First-principles data

[r2SCAN meta-GGA] Mg2Rh2Ga3 (C2/m): mean Bader basin volume (Mg) = 6.4 Å³, mean Bader basin volume (Rh) = 25.1 Å³, mean Bader basin volume (Ga) = 17.7 Å³
[r2SCAN meta-GGA] Sr2P2TeO9 (P-1): mean Bader basin volume (Sr) = 17.0 Å³, mean Bader basin volume (P) = 2.8 Å³, mean Bader basin volume (Te) = 17.5 Å³, mean Bader basin volume (O) = 15.2 Å³
[r2SCAN meta-GGA] La2YMgC (P4/mmm): mean Bader basin volume (La) = 28.9 Å³, mean Bader basin volume (Y) = 22.4 Å³, mean Bader basin volume (Mg) = 41.0 Å³, mean Bader basin volume (C) = 20.3 Å³
[r2SCAN meta-GGA] Fr3(SO4)2 (C2/m): mean Bader basin volume (Fr) = 40.1 Å³, mean Bader basin volume (S) = 3.6 Å³, mean Bader basin volume (O) = 18.0 Å³
[r2SCAN+rVV10] RbTlGa2Cl8 (R-3): mean Bader basin volume (Rb) = 30.4 Å³, mean Bader basin volume (Tl) = 32.3 Å³, mean Bader basin volume (Ga) = 10.8 Å³, mean Bader basin volume (Cl) = 33.0 Å³
[r2SCAN meta-GGA] MgZrZnGa (Pmmm): mean Bader basin volume (Mg) = 6.2 Å³, mean Bader basin volume (Zr) = 17.4 Å³, mean Bader basin volume (Zn) = 22.4 Å³, mean Bader basin volume (Ga) = 24.9 Å³
[r2SCAN+rVV10] Cs3AgSe2 (R-3c): mean Bader basin volume (Cs) = 42.5 Å³, mean Bader basin volume (Ag) = 33.9 Å³, mean Bader basin volume (Se) = 45.6 Å³
[r2SCAN+rVV10] BaLaAuSe3 (P2_1/m): mean Bader basin volume (Ba) = 27.3 Å³, mean Bader basin volume (La) = 21.5 Å³, mean Bader basin volume (Au) = 23.3 Å³, mean Bader basin volume (Se) = 34.9 Å³
[r2SCAN meta-GGA] La8Ni2C (C2/m): mean Bader basin volume (La) = 32.5 Å³, mean Bader basin volume (Ni) = 27.3 Å³, mean Bader basin volume (C) = 18.5 Å³
[r2SCAN meta-GGA] LaVSe3 (Pnma): mean Bader basin volume (La) = 21.0 Å³, mean Bader basin volume (V) = 10.8 Å³, mean Bader basin volume (Se) = 27.4 Å³
[r2SCAN+rVV10] Cs3Na2InI6 (C2/m): mean Bader basin volume (Cs) = 41.2 Å³, mean Bader basin volume (Na) = 11.1 Å³, mean Bader basin volume (In) = 33.3 Å³, mean Bader basin volume (I) = 58.9 Å³
[r2SCAN+rVV10] C10H4F4O2 (P-1): mean Bader basin volume (C) = 10.1 Å³, mean Bader basin volume (H) = 3.6 Å³, mean Bader basin volume (O) = 16.1 Å³, mean Bader basin volume (F) = 15.5 Å³